First-principles data

BaPbCo2O6 (space group P-6m2) (spins ferromagnetic) was studied in DFT (r2SCAN), where its enthalpy of formation equals -1.60 eV/atom.
Within DFT (PBEsol), LaMnRuP2 (space group I-4m2) is found to have an electronic density of states near the Fermi level (within about 0.4 eV) of 0.653 states/eV per atom.
Within DFT (PBEsol), TiO2 (titanium(IV) oxide) (space group P63/mmc) is found to have an absorption edge at α = 10 μm⁻¹ of 3.565 eV, a 589 nm reflectivity of 10.31 %, a n at 589 nm of 1.946, a k (589 nm) of 0.000, a n at 193 nm of 1.673 and a k (193 nm) of 0.490. When TiO2 (anatase, I41/amd) is measured, the refractive index is 2.52 (powder, pigment).
Within PET-OMAD-S (machine-learned potential), Co4 Ge4 Nb1 Ti2 (space group Immm) ((010) in-plane biaxial strain of -0.75%) is found to have an E_strained − E_unstrained of 1.497 meV per atom and an avg. in-plane stress (+ = tension) of -2.348 GPa.